IrRhCdIn (space group F-43m); rSCAN; density of states within about 0.2 eV of the Fermi level: 0.326 states/eV per atom; mean Fermi velocity: 7.198 10⁵ m/s
HfZr3Ag8 (space group Immm); DFT-r2SCAN (remark: without LO-TO splitting); top optical phonon: 196 cm-1